First-principles data

r2SCAN predicts that tetragonal Al₂Ir₂Ac (space group P4/nmm) has an elongation ratio of the Wulff shape of 1, an ECS flatness of 1.07, a fraction of the Wulff shape covered by the predominant {hkl} family of 35 %, a ⟨γ⟩_Wulff of 1.47 J m-2, a 5 nm particle formation energy of -0.696 eV/atom and a Wulff shape sphericity Ψ of 0.96. r2SCAN gives double perovskite RuGdSr₂O₆ a computed minimum direct energy gap of 1.08 eV.